With HSE06, we obtain for a defect pair of a S substitutional on N and a vacant Ga site in wurtzite GaN (charge 0, spin 1, about C1 symmetry, nucleus: Ga with 4 N at 1.92 to 1.95 Å, 1.93 Å from the atom with the most spin) (remark: the isotropic part lacks core polarization) a Fermi contact term for ⁶⁹Ga of -50.9 MHz and a ⁶⁹Ga anisotropic hyperfine parameter b (A∥ = a + 2b) of 0.50 MHz.